B3LYP-D4/C-PCM with no outer waters gives [Al(C2H5O7P2)(OH)(H2O)3]⁻ dissolved in water (octahedral, singlet, ligand bound by 2 phosphoryl O, protonated at alcohol O and phosphoryl O; ligand, in any protonation state: 1-hydroxyethane-1,1-diphosphonate) a shortest bond length from Al to the ligand's phosphoryl O of 1.854 Å, a longest bond length from Al to the ligand's phosphoryl O of 1.874 Å, a bond length R(Al–OH) of 1.834 Å, a shortest Al–Ow bond distance of 1.968 Å and a longest Al–O(H2O) bond of 1.994 Å.
B3LYP-D4/C-PCM with no outer waters gives aqueous [Al(HP2O7)(OH)(H2O)3]⁻ (octahedral, singlet, ligand bound by 2 phosphoryl O, protonated at phosphoryl O; ligand, in any protonation state: pyrophosphate) a shortest bond length from Al to the ligand's phosphoryl O of 1.853 Å, a longest bond length from Al to the ligand's phosphoryl O of 1.892 Å, a bond length R(Al–OH) of 1.831 Å, a shortest Al–Ow bond distance of 1.968 Å and a longest Al–O(H2O) bond of 1.977 Å.